Q: What does LDA give for the (110) Co2Ni2GeSi3 surface in Fmm2 (d_slab = 4.4 Å)?
A: The work function is 5.03 eV.

Task: estimate the mBEEF result for the (11-20) surface of TaNb2VC2 in P3m1 (9.2 Å film).
Answer: work function 3.39 eV

Q: What does r2SCAN+rVV10 give for the (100) Sc4RuCo surface in I422 (d_slab = 6.3 Å)?
A: The work function is 2.85 eV.

Task: estimate the LDA result for the (100) YZnRhGe2 surface in I-4m2 (d_slab = 6.0 Å).
Answer: work function 4.44 eV

Task: estimate the r2SCAN result for the (001) WIr2Al8 surface in Immm (d_slab = 5.5 Å).
Answer: work function 4.53 eV

Task: estimate the MS0 result for As substituting for Se (next to 1 Nb and 2 Zr) in a sheet of Zr2NbSe6 (1 in 18).
Answer: work function 5.18 eV

Task: estimate the PBEsol result for the (110) Rh5NiAl4 surface in P4/mmm (d_slab = 6.3 Å).
Answer: work function 4.87 eV

Task: estimate the r2SCAN+SOC result for the (11-20) VTa2NbC4 surface in R3m (d_slab = 4.6 Å).
Answer: work function 4.12 eV

Task: estimate the HISS result for the (001) UB12 surface in Fm-3m (d_slab = 3.7 Å).
Answer: work function 5.31 eV
When UB12 (Fm-3m) is measured, the work function is 2.89 eV (extrapolated to 0 K from linear high-temperature dependence).

Q: What does r2SCAN+SOC give for the (0001) MnCo3 surface in R-3m (d_slab = 3.9 Å)?
A: The work function is 4.75 eV.

Task: estimate the PBEsol result for the (100) LaNiCuAl2 surface in P4/nmm (d_slab = 8.4 Å).
Answer: work function 3.79 eV

Q: What does HSE06 give for a (110) film of Pt2Ag3 (slab thickness ca. 9 Å, Miller indices {210} in the underlying cubic lattice, Cu substitution at the outermost Ag positions)?
A: The work function is 4.87 eV.